[HSE06] monoclinic Cs2ThIBr5 (#8) (remark: doubtful: it includes the strain energy of another functional's geometry): energy of mixing from Cs2ThI6 and Cs2ThBr6 in the P-3m1 structure = 2.575 meV/atom
[LC-ωPBE] monoclinic Cs2ThI4Br2 (#12) (remark: doubtful: it includes the strain energy of another functional's geometry): energy of mixing from Cs2ThI6 and Cs2ThBr6 in the P-3m1 structure = -0.691 meV/atom